First-principles data

inverse Heusler Fe$_2$CoAl(110) slab, 8.0 Å slab by PBEsol => surface energy 2.58 J/m²
ordered Ga$_{0.75}$Al$_{0.25}$As$_{0.25}$Sb$_{0.75}$ [P1], neutral Ga monovacancy (site 1 of 3), relative to the pure elements, supercell of 32 atoms by PBEsol (remark: doubtful) => defect formation energy 2.28 eV
MnWN$_2$ [P6$_3$/mmc], Cr atom occupying a W lattice site, site fraction 1/8 by PBEsol => density of states within about 0.4 eV of the Fermi level 0.452 states/eV per atom, spin polarisation near the Fermi level -4.92 %, largest spin moment on one atom 2.195 μB
Ca$_4$AuAgN$_2$(010) slab [Amm2], 7.0 Å slab by PBEsol => surface energy 1.14 J/m²